DFT results

Calculations on a Si atom (bonded to 1 H at 1.47 Å, 1 O at 1.66 Å and 2 Si at 2.37 to 2.38 Å; bonded to the added H; 2.6 Å into the Si from the interface) at a regular Si-Si bond with added H and OH (charge 0; 0.6 Å into the Si from the interface) in a stack of model 2 of the SiO2/Si(001) interface with PBEsol ΔSCF on HSE06 geometries (remark: atoms' shifts narrowly missed their lab check; one small model of the interface; the frozen core made Si's shifts 12% too large in test molecules) yield a core-level Si 2p binding-energy shift (relative to the same atom without the defect) of -0.03 eV, an initial-state part of the Si 2p shift (relative to the same atom without the defect) of -0.32 eV and a final-state (screening) part of the Si 2p shift (relative to the same atom without the defect) of 0.29 eV.
With r²SCAN ΔSCF on HSE06 geometries, we obtain for a Si atom (bonded to 1 O at 1.60 Å, 1 N at 1.76 Å and 2 C at 1.84 to 1.88 Å; 1.8 Å from the defect's centre; 0.8 Å into the 4H-SiC from the interface) at a C dangling bond (backed by three Si) (charge 0; spin moment 1 μB; 0.8 Å into the 4H-SiC from the interface) in a stack of nitrided SiO2/4H-SiC(11-20) (remark: atoms' shifts narrowly missed their lab check; one small model of the interface; the mean of any spin-split line; the frozen core made Si's shifts 12% too large in test molecules) a core-level Si 2p binding-energy shift (relative to the same atom without the defect) of -0.07 eV.